crystal, space group, lab value, functional, result
Ca2CoO2Br2, Cmce, -, r2SCAN+U+rVV10, calculated band gap 2.88 eV
NaVWO6, P3, -, HSE06, calculated band gap 4.47 eV
zinc-blende ZnS, F-43m, -, a fit to the RPA's screening (on r2SCAN's bands), inverse range of the screening 1.28 Å⁻¹
cubic LaAlO3, -, "LaAlO3 (perovskite, R-3c): density = 6.532 g/cm³ (from unit-cell volume)", r2SCAN, density 6.54 g/cm³; cohesive energy 6.82 eV/atom
NaMnF4, P21/c, -, r2SCAN, energy of formation -2.96 eV per atom
BeB2O4, P21, -, "a learned potential, which relaxed it where DFT didn't", "volume, as a learned potential alone relaxes it 8.77 Å³ per atom; formation energy, as a learned potential alone relaxes it -2.729 eV per atom; energy above rivals, as a learned potential alone relaxes it 102 meV per atom"
Re7B3, P63mc, -, PBE, volume 12.1 Å³ per atom
Ag2NiPdF6, R-3, -, r2SCAN, net moment 0.00 μB per atom